Simulation summary

## pseudowollastonite-type SrGeO₃ [C2/c, No. 15], (100) surface plane
DFT-r2SCAN results
surface energy σ: 0.79 J/m^2